First-principles data

NiSeTe in P213 | DFT (PBEsol) | G_VRH 45.13 GPa | Young's modulus (Voigt–Reuss–Hill average) 117.8 GPa | second-order elastic constant C11 166.5 GPa | second-order elastic constant C12 68.35 GPa | second-order elastic constant C44 42.67 GPa | polycrystalline Poisson's ratio ν (Hill average) 0.306
CdIn2O4 in P-42m | DFT (PBEsol) | G_VRH 18.44 GPa | Young's modulus (Voigt–Reuss–Hill average) 50.68 GPa | second-order elastic constant C11 79.33 GPa | second-order elastic constant C12 70.85 GPa | second-order elastic constant C13 57.08 GPa
C6 Si5 Ta1 in No. 115 | PET-MAD-S 1.6 (machine-learned potential) | G_VRH 129.8 GPa | Young's modulus (Voigt–Reuss–Hill average) 322.3 GPa | second-order elastic constant C11 437.3 GPa | second-order elastic constant C12 36.88 GPa | second-order elastic constant C13 142.7 GPa | second-order elastic constant C33 352.7 GPa
Pt5Zn3 in Cmmm | MACE-MPA-0 (machine-learned potential) | G_VRH 64.63 GPa | Young's modulus (Voigt–Reuss–Hill average) 173.9 GPa | polycrystalline Poisson's ratio ν (Hill average) 0.345 | longitudinal sound speed in the polycrystalline material 4.087 km/s | polycrystalline transverse sound velocity 1.988 km/s | Debye temperature from elastic constants 270.4 K
Fe4 Ga1 Ge1 Ir2 in No. 115 | PET-OMat-S (machine-learned potential) | G_VRH 57.78 GPa | Young's modulus (Voigt–Reuss–Hill average) 155.9 GPa | second-order elastic constant C11 278.7 GPa | second-order elastic constant C12 84.43 GPa | second-order elastic constant C13 154.3 GPa | second-order elastic constant C33 209.7 GPa
Fe1 Mn1 Pd1 Rh1 in No. 119 | PET-OMat-S (machine-learned potential) (remark: doubtful: it relaxed to a cell whose proportions differ from the given one's by over 8%) | G_VRH 43.08 GPa | Young's modulus (Voigt–Reuss–Hill average) 117.5 GPa | second-order elastic constant C11 209.0 GPa | second-order elastic constant C12 73.79 GPa | second-order elastic constant C13 145.6 GPa | second-order elastic constant C33 168.7 GPa
Al5 As2 In1 N1 P3 in No. 6 | SOGGA11 | G_VRH 35.80 GPa | Young's modulus (Voigt–Reuss–Hill average) 94.15 GPa | polycrystalline Poisson's ratio ν (Hill average) 0.315 | H_V (empirical estimate) 5.406 GPa | longitudinal sound speed in the polycrystalline material 6.156 km/s | polycrystalline transverse sound velocity 3.199 km/s
Co4 Cu3 in No. 139 | PET-OMat-S (machine-learned potential) | G_VRH 70.95 GPa | Young's modulus (Voigt–Reuss–Hill average) 186.3 GPa | second-order elastic constant C11 281.9 GPa | second-order elastic constant C12 77.42 GPa | second-order elastic constant C13 143.3 GPa | second-order elastic constant C33 205.1 GPa
ordered Cd0.75Zn0.25Te0.5Se0.5 in No. 6, 58% unlike-species pairs, P1 ordering | PET-OMAD-S (machine-learned potential) | G_VRH 16.10 GPa | Young's modulus (Voigt–Reuss–Hill average) 43.35 GPa | maximum phonon frequency at Γ (simulation cell) 211.5 cm⁻¹ | energy per atom referenced to the C2 atomic arrangement 5.647 meV atom⁻¹ | polycrystalline Poisson's ratio ν (Hill average) 0.346 | longitudinal sound speed in the polycrystalline material 3.450 km/s
Co1 La6 Sn2 in No. 189 | PET-OMat-S (machine-learned potential) | G_VRH 11.67 GPa | Young's modulus (Voigt–Reuss–Hill average) 32.01 GPa | second-order elastic constant C11 60.07 GPa | second-order elastic constant C12 28.75 GPa | second-order elastic constant C13 36.41 GPa | second-order elastic constant C33 49.51 GPa
Sc4 Se3 Sn1 in No. 65 | PET-OMat-S (machine-learned potential) | G_VRH 37.36 GPa | Young's modulus (Voigt–Reuss–Hill average) 95.52 GPa | polycrystalline Poisson's ratio ν (Hill average) 0.278 | longitudinal sound speed in the polycrystalline material 4.893 km/s | polycrystalline transverse sound velocity 2.712 km/s | Debye temperature from elastic constants 321.6 K
magnesium orthogermanate in No. 74 | rigid-ion Morse (force field) | G_VRH 79.15 GPa | Young's modulus (Voigt–Reuss–Hill average) 202.2 GPa | polycrystalline Poisson's ratio ν (Hill average) 0.277 | longitudinal sound speed in the polycrystalline material 7.854 km/s | polycrystalline transverse sound velocity 4.359 km/s | Debye temperature from elastic constants 659.1 K [measured: Mg2GeO4 (olivine structure, Pnma): longitudinal speed of sound 7.31 km/s (polycrystal, bulk density 4.038 g/cm3), transverse speed of sound 4.22 km/s (polycrystal, bulk density 3.97 g/cm3); Mg2GeO4 (spinel, Fd-3m): shear modulus 110 GPa (single crystal, 298 K)]
Br2 Fr3 H1 in No. 164, lattice parameters set to Fr3HCl2 values | PET-MAD-S 1.6+D3(BJ) (machine-learned potential) | G_VRH 5.64 GPa | Young's modulus (Voigt–Reuss–Hill average) 14.88 GPa | second-order elastic constant C11 17.72 GPa | second-order elastic constant C12 7.57 GPa | second-order elastic constant C13 13.79 GPa | second-order elastic constant C33 26.66 GPa
N2 O1 Ta1 Y1 in No. 46 | MACE-MPA-0 (machine-learned potential) | G_VRH 101.9 GPa | Young's modulus (Voigt–Reuss–Hill average) 259.0 GPa | ΔE relative to P21/c 44.43 meV atom⁻¹ | polycrystalline Poisson's ratio ν (Hill average) 0.271 | longitudinal sound speed in the polycrystalline material 6.290 km/s | polycrystalline transverse sound velocity 3.527 km/s
MnHfSb2 in P-3m1 | PET-OMat-S (machine-learned potential) | G_VRH 40.20 GPa | Young's modulus (Voigt–Reuss–Hill average) 102.9 GPa | second-order elastic constant C11 111.0 GPa | second-order elastic constant C12 50.48 GPa | second-order elastic constant C13 68.41 GPa | second-order elastic constant C33 105.9 GPa
ordered Mg0.5Cd0.5Se0.5Te0.5 in No. 160 | PET-MAD-S 1.6 (machine-learned potential) | G_VRH 15.21 GPa | Young's modulus (Voigt–Reuss–Hill average) 40.73 GPa | second-order elastic constant C11 66.35 GPa | second-order elastic constant C12 31.31 GPa | second-order elastic constant C13 28.68 GPa | second-order elastic constant C33 69.94 GPa
Bi2 Mg1 Te4 in No. 166 | PET-MAD-S 1.6+D3(BJ) (machine-learned potential) | G_VRH 19.66 GPa | Young's modulus (Voigt–Reuss–Hill average) 49.11 GPa | second-order elastic constant C11 65.94 GPa | second-order elastic constant C12 20.82 GPa | second-order elastic constant C13 19.78 GPa | second-order elastic constant C33 45.39 GPa
Sn3HfSSe7 in Cm | rVV10 | G_VRH 15.57 GPa | Young's modulus (Voigt–Reuss–Hill average) 40.19 GPa | polycrystalline Poisson's ratio ν (Hill average) 0.290
Al2 Cu1 Ni1 in No. 123 | PET-OMat-S (machine-learned potential) | G_VRH 55.81 GPa | Young's modulus (Voigt–Reuss–Hill average) 147.4 GPa | second-order elastic constant C11 170.0 GPa | second-order elastic constant C12 123.2 GPa | second-order elastic constant C13 121.1 GPa | second-order elastic constant C33 163.5 GPa
RuCu6Pd2 in Immm | PET-OMat-S (machine-learned potential) | G_VRH 54.22 GPa | Young's modulus (Voigt–Reuss–Hill average) 146.6 GPa | polycrystalline Poisson's ratio ν (Hill average) 0.352 | longitudinal sound speed in the polycrystalline material 4.883 km/s | polycrystalline transverse sound velocity 2.335 km/s | Debye temperature from elastic constants 333.4 K
Bi1 Cs1 Te2 in No. 160 | PET-MAD-S 1.6 (machine-learned potential) | G_VRH 12.76 GPa | Young's modulus (Voigt–Reuss–Hill average) 32.74 GPa | second-order elastic constant C11 38.04 GPa | second-order elastic constant C12 16.41 GPa | second-order elastic constant C13 18.27 GPa | second-order elastic constant C33 45.61 GPa
Cu4 Ni5 Ru1 in No. 123 | PET-OMat-S (machine-learned potential) | G_VRH 78.55 GPa | Young's modulus (Voigt–Reuss–Hill average) 206.7 GPa | second-order elastic constant C11 303.0 GPa | second-order elastic constant C12 104.4 GPa | second-order elastic constant C13 160.9 GPa | second-order elastic constant C33 225.1 GPa
Cs1 I5 Zn2 in No. 5 | GAM | G_VRH 3.34 GPa | Young's modulus (Voigt–Reuss–Hill average) 8.77 GPa | polycrystalline Poisson's ratio ν (Hill average) 0.312 | longitudinal sound speed in the polycrystalline material 1.747 km/s | polycrystalline transverse sound velocity 0.914 km/s
Ag4Cd2SiGeSe4Te4 in C2 | MACE-MPA-0 (machine-learned potential) | G_VRH 11.08 GPa | Young's modulus (Voigt–Reuss–Hill average) 30.08 GPa | polycrystalline Poisson's ratio ν (Hill average) 0.358 | longitudinal sound speed in the polycrystalline material 3.026 km/s | polycrystalline transverse sound velocity 1.424 km/s | Debye temperature from elastic constants 153.4 K